DFT results

Within hybrid DFT (HSE06), Ti2NiAg (space group P4mm) is found to have an enthalpy of formation of -0.14 eV atom⁻¹.

Within DFT (r2SCAN), TiAg2Li2Se4 (space group C222) is found to have an enthalpy of formation of -0.83 eV atom⁻¹.

CGe5Si2 (space group P3m1) was studied in SCAN (remark: doubtful: it includes the strain energy of another functional's geometry), where its enthalpy of formation equals 0.34 eV atom⁻¹.

Nb5Cr (space group Cmmm) was studied in DFT (r2SCAN), where its enthalpy of formation equals 0.10 eV atom⁻¹.

NbVS5 (space group P21/m) was studied in r²SCAN+D3(BJ), where its enthalpy of formation equals -0.81 eV atom⁻¹.

ZnZr4Sc (space group Cmmm) was studied in DFT-PBEsol, where its enthalpy of formation equals -0.07 eV atom⁻¹.

Within hybrid DFT (HSE06), W5TiN6 (space group P3m1) is found to have an enthalpy of formation of -0.19 eV atom⁻¹.

Al4Ga3Sb7 (space group R3m) was studied in optB86b-vdW (remark: doubtful: it includes the strain energy of another functional's geometry), where its enthalpy of formation equals -0.14 eV atom⁻¹.